First-principles data

- diffusion of the interstitial C along the coincidence interface of NiAl(110) with N-terminated wurtzite AlN(000-1), matched at 8:11 surface cells, rotated by 12.4°, AlN strained by 3.7% and -2.7%: PBEsol (remark: the same calculation in r2SCAN missed its lab check; an idealized interface; some host atoms leave their sites in the lowest form) migration energy barrier in the [001] direction 1.73 eV, migration energy barrier in the [11̄0] direction 1.32 eV, migration barrier along the easiest direction, referenced to bulk 0.90 eV, migration barrier in the easiest direction minus the bulk's, plus the segregation energy -0.91 eV
- α-cristobalite SiO₂(101) surface with 4.9 single silanol groups per nm², band of the C-C stretch of CH bonded to two C and Hf (the lower in wavenumber of 2 such; 2 modes per cell) at the reacting site after the step O-H* + HfCp2Me2 → O-Hf(C5H5)2Me* + CH4, 1.6 nm² cell: r2SCAN+rVV10 (remark: such values missed their lab check in r2SCAN+rVV10; the product may have lower forms) mean harmonic wavenumber weighted by IR intensity 1152 cm⁻¹, harmonic frequency ω of the deuterated analog (D for H) 1093 cm⁻¹
- single Co adatom on Mo(110) with 0.25 ML Ga substituted into the top layer: r2SCAN+rVV10 (remark: this method missed its lab check on metal adatoms; the added element's arrangement is assumed) adatom binding energy relative to the free atom (negative = bound) -3.968 eV
- Si diffusion along the bcc W Σ5[001](210) STGB: RPBE (remark: the same calculation in r2SCAN missed its lab check; may depend on the cell's width) segregation energy relative to the most stable site in bulk W (negative = favourable) -2.14 eV
- IGZO, struck O lattice atom, layered, Ga/Zn-ordered structure, axes b < a < c, bonded to 2 Ga and 2 Zn, 182-atom cell at 0 K, kicked about 3° off the line of one of its bonds, towards that neighbour, 3° from pointing at a bonded neighbour, 82° from the c axis, on a line that passes 0.1 Å from the Ga atom 1.9 Å ahead, one trajectory after a recoil of 35.7 eV: r2SCAN molecular dynamics (remark: may be off, as a trajectory didn't conserve energy well) kinetic energy of the primary knock-on atom at 312.73 fs 0.08 eV, kinetic energy of the primary knock-on atom at 470.23 fs 0.07 eV, kinetic energy of the primary knock-on atom at 702.72 fs 0.03 eV
- protolytic elimination of HCl from RuCl₂(CO)₃ + N₂H₄ to form Ru(NH₂NH)Cl(CO)₃ in the gas phase: ωB97X-D3(BJ) distance between the newly bonded Ru and N atoms in the first product 2.06 angstrom, Mayer bond order of the first product's new ruthenium–nitrogen bond 1.30, q_Ru (Hirshfeld, product 1) 0.33 e, d(H–Cl) of the new bond in the second product 1.28 angstrom, Mayer bond order of the new H-Cl bond in the second product 0.99
- tungsten mononitride [Pm3̄m, no. 221], bound Cl–vacancy pair, with the vacancy on the W site,: r2SCAN+rVV10 on rescaled r2SCAN geometries (remark: not checked against measurements; the lowest interstitial has a host atom off its site, which may take a high barrier to reach; in the undisturbed crystal it would dissolve less, bind to vacancies much more strongly and perhaps move faster) log10 of the vacancy concentration per host atom required to trap 50% of the Cl at 100 °C -55.7, log10 of the vacancy concentration per host atom required to trap 50% of the Cl at 400 °C -31.0, log10 of the vacancy concentration per host atom required to trap 50% of the Cl at 800 °C -19.6
- Al2 Sc1 [Fd3̄m, no. 227], unsupported 0.69-nm-thick nanosheet with (100) faces, made, 7 atomic layers, both faces Al-terminated: PBEsol on rescaled r2SCAN geometries (remark: not checked against measurements; the relaxation wasn't fully converged) energy ΔE above the bulk crystal at T = 0 K with Al metal as the reservoir for atoms in excess of stoichiometry 0.480 eV atom⁻¹, surface energy per nominal area at 0 K (excess atoms referenced to Al metal) 1.49 J/m2
- Heusler Ni₂HfAl: r2SCAN+SOC + Boltzmann transport (remark: the same calculation in r2SCAN missed its lab check) ρph(295 K) 39.1 micro-ohm cm, ρph(373 K) 49.4 micro-ohm cm
- interstitial H in amorphous In-Ga-Zn oxide (In:Ga:Zn = 1:3:2): HSE06 (remark: a learned potential made the glass; not checked against measurements; the RPA puts such levels lower in energy; some of its traps are shallow in r2SCAN, and may ionise in a larger cell) σ[ε(+1/-1)] over sites, any downhill hops included for each charge state 0.18 eV
- wet-etch reaction in which aqueous NH₂O⁻ breaks the Si-Si bond of silicon modeled as a SiHF₂-SiH₃ cluster, 3 further explicit waters, etchant at 1 mol/L, associative path: ωB97M-V/SMD//B3LYP-D4 (remark: this method missed its lab check) electronic energy of the fourth intermediate relative to the separated reactants (with the bond broken and a new group on the center) -119.4 kJ/mol, electronic energy of transition state 5 (H transfer) vs. separated reactants -105.4 kJ/mol, relative electronic energy of the product complex (separated reactants set to zero) -232.3 kJ/mol
- 6-atom iron nucleus on the clean GaN(101̄0) surface, lowest form found, unreacted with the surface: PBEsol (remark: the same calculation in r2SCAN+rVV10 missed its lab check; a larger cell may hold a lower, longer shape; rests on an intact structure that is metastable against reacting with the surface; the flat form isn't level) E_frag (4 + 2 atoms, fragments adsorbed) 1.59 eV
- breaking of the Si-N bond by HF₂⁻(aq) in SiN_x modeled as the cluster Si(NH₂)₂(OH)-NHSiH₃, 2 further explicit waters, etchant at 1 mol/L, associative path: DLPNO-CCSD(T)/CBS//B3LYP-D4 plus ωB97M-V/SMD solvation (remark: this method missed its lab check; the change with temperature is unreliable; probably overstates the barrier, as another protonated group would leave first; ωB97M-V's Si-N barriers are far below those from measured etch rates) log10 of the Eyring rate constant per bond (s⁻¹) at 80 °C and 1 M etchant 2.1
- hafnium silicate [I4₁/amd, no. 141], substitutional Ag on the Hf site (Ag(Hf)), with the pure elements as reservoirs: r2SCAN with HSE06 band edges (remark: not checked against measurements) midgap formation energy 11.35 eV, most stable charge state with the Fermi level at midgap -2 e
- SiMe3(NMe2) adsorbed on GaAs(100)-(2×2), ending in As dimers with one H each, coverage 0.78 per nm², reacted: SiC5H16N (with H from the surface, unbound): r2SCAN+rVV10 (remark: not checked against measurements; other products may be lower) reactive adsorption energy E_ads vs. gas-phase adsorbate (more negative = stronger binding) -0.79 eV
- single Cl adatom on clean InAs(110): transition-state theory on PBEsol with r2SCAN+rVV10's prefactor (remark: the same calculation in r2SCAN+rVV10 missed its lab check on barriers) adatom hop rate per path along the easy diffusion direction at 25 °C 1.8e+07 s⁻¹, adatom hop rate per path along the easy diffusion direction at 100 °C 1.7e+08 s⁻¹, adatom hop rate per path along the easy diffusion direction at 250 °C 2.3e+09 s⁻¹, adatom hop rate per path along the easy diffusion direction at 400 °C 9.8e+09 s⁻¹
- (Er, F) co-doped anatase TiO₂ (1 Er_Ti + 1 F_O in 16 f.u.), lowest arrangement found, stress-free, space group Pm: r2SCAN+rVV10 (remark: not checked against measurements) average length of the bonds to titanium 1.942 angstrom, minimum first-shell bond length R_min of Ti 1.851 angstrom, effective co-ordination number of titanium 5.8, maximum displacement of titanium atoms from their ideal sites 0.18 angstrom, average length of the bonds to erbium 2.172 angstrom, minimum first-shell bond length R_min of Er 2.096 angstrom
- Cl on O's site in amorphous Ga-Zn oxide (Ga:Zn = 1:2), at an O site originally bonded to Ga at 1.85 Å, Zn at 1.97 Å, Zn at 2.02 Å, Zn at 2.12 Å: DD-PBE0 (remark: a learned potential made the glass; not checked against measurements; one site in one model) Fermi level, counted upwards from the conduction band minimum, at which the ion takes two electrons and parts into a neutral O vacancy and a distant ion (charge +1) -0.54 eV
- hydroxylated bixbyite In₂O₃(111), OH_br density = 3.4 nm⁻² (br = bridging), reaction O-H* + Ti(OiPr)4 → O-Ti(OiPr)3* + iPrOH (first ligand exchange), 1.78 nm² cell: ωB97M-V//r2SCAN+rVV10 (remark: r2SCAN+rVV10 missed its lab check on barriers; a more strongly bound state lies off this path) activation energy with respect to the adsorbed reactant 0.46 eV
- diniobium nitride [P3̄1m, no. 162], vacancy-assisted Ti migration, on Nb's site, paired with a vacancy of Nb: RPBE on r2SCAN geometries (remark: not checked against measurements) Eb(solute–vacancy), with Eb > 0 for attraction -0.02 eV
- cubic Y2O3 [Ia-3], Si on Y's site, on the Y site with 6 O neighbours at a mean 2.28 Å, net spin 0 μB at charge -1 and 1 μB at charge -2, in a metastable form at charge -2: HISS (remark: it has rearranged away from the named sites; the host also self-traps holes; such values missed their lab check) vertical emission energy for radiative hole capture at charge state -2 4.96 eV
- sapphire (alumina), substitutional Li on the Al site (Li(Al)), net spin 0 μB at charge 0 and 1 μB at charge -1: HSE06 (remark: from an extrapolated curve; such values missed their lab check) lattice relaxation energy in charge state 0, starting from the relaxed structure of charge state -1 2.14 eV
- Ga-Zn-O in the amorphous phase (Ga:Zn at. ratio 1:1), Zn atom (bonded to 4 O; 2.69 Å from the defect) at interstitial H (charge +1; as a hydroxyl; nearest metals Zn at 2.3 Å, Ga at 2.3 Å, Zn at 2.4 Å, Ga at 2.6 Å and Ga at 2.6 Å): r2SCAN (remark: not checked against measurements; a learned potential made the glass; without the cell's charged background, about 0.2 eV higher per unit of positive charge; with the core hole its sign may differ) initial-state ΔBE(Zn 1s) vs. the Zn mean in the defect-free film 0.10 eV, Zn 1s binding energy shift in the initial-state approximation, relative to the same atom without the defect 0.22 eV
- dissociative attachment of an electron to the isolated 1:1 tetrahydrofuran adduct of MoCl₅ to give the MoCl₅⁻ anion and free THF, thf: tetrahydrofuran: B2GP-PLYP-D3(BJ)//ωB97X-D3(BJ) (remark: not checked against measurements) Eth (thermochemical, 0 K) -3.01 eV
- F dopant at the O site of amorphous In-Zn-O with cation ratio In:Zn = 1:1, mean over sites: DD-PBE0 (remark: a learned potential made the glass; not checked against measurements; a lower hop is often missed; one hop doesn't show how mobile it is; the sites that gave a value needn't be typical) minimum migration barrier for a single F hop in the +1 charge state 1.75 eV
- Y diffusion along the coincidence interface of Rh(111) with O-terminated α-quartz SiO₂(0001), matched at 13:4 surface cells, rotated by 13.9°, SiO2 strained by -1.5% and -1.5%: RPBE (remark: the same calculation in r2SCAN missed its lab check; an idealized interface) activation energy for migration of the Y–vacancy pair on Rh sites along [1̄01] 3.38 eV, activation energy for migration of the Y–vacancy pair on Rh sites along [12̄1] 3.38 eV
- Nb in place of one Ni atom in the top plane of the Ni-terminated δ-Ni2Si(100) surface, axes b < a < c: BEEF-vdW on rescaled rev-vdW-DF2 geometries (remark: the same calculation in rev-vdW-DF2 missed its lab check on pure metals; the clean slab may be magnetic) Nb_Ni defect formation energy (μ_Nb from solid Nb, μ_Ni from ferromagnetic bulk Ni) 1.09 eV
- Ga-Zn-O in the amorphous phase (Ga:Zn at. ratio 5:1), Ga atom (bonded to 4 O; 3.43 Å from the defect) at an O vacancy holding two H (charge +2; as one H on metal and a hydroxyl; the missing O was bonded to 3 Ga; nearest metals Ga at 1.8 Å, Ga at 1.8 Å, Ga at 2.5 Å, Ga at 3.3 Å and Ga at 3.4 Å): r2SCAN (remark: such values missed their lab check; a learned potential made the glass; the sign means little, as η is near 1) ⁷¹Ga C_Q 16.6 MHz, asymmetry ηQ of the quadrupole coupling tensor 0.97
- abstraction reaction ScBr₃ + SiCl₃ → ScBr₂ + SiBrCl₃ in the gas phase: ωB97X-D3(BJ) d(Si–Br) of the new bond in the second product 2.18 angstrom, Mayer bond order of the new Si-Br bond in the second product 1.25, q_Hirshfeld(Si) in product 2 0.32 e
- aqueous cleavage of the Sn-O bond of Sn(CH3)(OH)2-OSn(OH)2CH3 (a cluster model of a tin-oxo resist) by HO2⁻ (keeping its O-O bond), 3 further explicit waters, etchant at 1 mol/L, a path on which the metal first binds the new group: r2SCAN-D4/SMD//B3LYP-D4 (remark: this method missed its lab check; the change with temperature is unreliable; a lower path may exist; the metal has fewer neighbors than in many solids, so may react far more easily than its film; the metal may hold too few waters; ωB97M-V's barriers on metals are below measured ones; forms with a further bridge, which can be much lower, were left out) log10 of the Eyring rate constant per bond (s⁻¹) at 80 °C and 1 M etchant 9.2
- pre-reaction complex of the gas-phase oxidative addition Mo(C₆H₆)(CO)₂ + CH₃OH → MoH(C₆H₆)(CH₃O)(CO)₂, singlet: ωB97M-V//ωB97X-D3(BJ) (remark: not checked against measurements) relative enthalpy at 298 K (vs. separated reactants) -85.7 kJ/mol
- A-lanthanum oxide, substitutional vanadium on the La site, charge +1, spin 1/2, about Cs symmetry, nucleus: La with 7 O at 2.32 to 2.73 Å, 3.39 Å from the atom with the most spin: r2SCAN on HSE06 geometries (remark: hardly checked against measurements for such a metal; the isotropic part lacks core polarization) isotropic HFCC for lanthanum-139 46.0 MHz, anisotropic HF constant b of ¹³⁹La (defined by A∥ = a + 2b) 1.93 MHz